Simulation summary

r2SCAN+rVV10 gives CrZn₁₂ (No. 204) (remark: not the ground state) a volume of 14.7 Å³/atom.
DFT-r2SCAN predicts that Li₂HgSiSSe₃ (No. 8) (67% unlike-species pairs, Cm ordering) has a volume of 23.1 Å³/atom.
DD-RSH-CAM predicts that carbon diselenide (CSe₂) (No. 136) has a calculated smallest direct gap of 4.545 eV.
DFT-r2SCAN predicts that TiGeO₄ (No. 82) has a mean electron effective mass of 1.97 m_e.
DFT-r2SCAN predicts that Nb₆Co₇ μ phase (under 20 GPa pressure) has a volume of 12.5 Å³/atom.
rev-vdW-DF2 predicts that MgSnSSe (P63mc) (on the lattice of CdSnSSe) has a median energy of the optical transitions of 3.977 eV.
DFT (LDA) predicts that tantalum(IV) selenide (TaSe₂) (No. 42) ((010)-plane biaxial strain: +1%) has a calculated band gap of 0.00 eV. As measured, unstrained TaSe2 (phase not stated) has a band gap of 0 eV (a metal, no gap).
MACE-MPA-0 (machine-learned potential) gives cadmium monoxide (CdO) (No. 225) (uniaxial strain ε = -3% along [001]) an energy relative to the unstrained cell of 4.931 meV/atom and a uniaxial stress, positive in tension of -4.022 GPa.
DFT-PBEsol predicts that Rb₃K₂CuAsP (No. 166) (100% unlike-species pairs, R3̄m ordering) has a bulk modulus of 19 GPa.
DFT-PBEsol gives VTaCoSi₂ (No. 119) a net magnetic moment of 0.53 μB/atom.
PET-MAD-S 1.6 (machine-learned potential) predicts that V₆AgAu (No. 200) has a volume of 14.3 Å³/atom.
DFT-r2SCAN predicts that ordered Al₀.₈Ga₀.₂Sb (No. 82) has a calculated smallest direct gap of 1.649 eV. As measured, Al0.8Ga0.2Sb (alloy, F-43m) has a band gap of 1.49 eV (300 K, cast ingot, p-type 8.6e17 to 2.8e18 cm-3, optical).